{"compound": "RhAl", "space_group": "Pm-3m, No. 221", "system": "V_Al center", "method": "RPBE + dilute-defect thermodynamics", "remark": "the same calculation in r2SCAN missed its lab check on diffusion in compounds", "effective defect formation energy E_f,eff from the local Arrhenius slope of concentration at 300 °C, stoichiometric compound [eV]": 0.76, "apparent defect formation energy at 300 °C, 0.2 at.% excess Al [eV]": 1.52, "apparent defect formation energy at 300 °C, 0.2 at.% excess Rh [eV]": 0.00}